Calculated properties

Tl2CuVSe4 in C2, (001) surface by r2SCAN+rVV10 -> VBM depth below vacuum 4.70 eV
Hf7CaO15(101) surface in P1 by r2SCAN meta-GGA -> γ_surf 0.99 J/m^2
layered perovskite Nb2Sr2O7 in Cmc2_1 by r2SCAN meta-GGA -> ρ 5.15 g/cc, decomposition energy ΔEd (compound minus competing phases) -9 meV per atom, cohesive energy 6.50 eV/atom [measured: density = 5.206 g/cm³ (from XRD lattice parameters)]
VNiLiO4 in Imma by r2SCAN meta-GGA -> ΔHf -2.20 eV/atom
GaInLi2Si2Te2Se6 in P1 by r2SCAN+rVV10 -> mean atomic volume 26.3 Å^3/atom
VBaO3Cl in Pnma by r2SCAN+rVV10 -> ρ 4.50 g/cc, decomposition energy ΔEd (compound minus competing phases) -34 meV per atom, cohesive energy 5.78 eV/atom
Re3ScN6 in P6_322, neutral N-site vacancy by r2SCAN meta-GGA -> vacancy-induced Δμ_tot 1 μB
BiYO3 in Pnma by r2SCAN meta-GGA -> mean atomic volume 15.1 Å^3/atom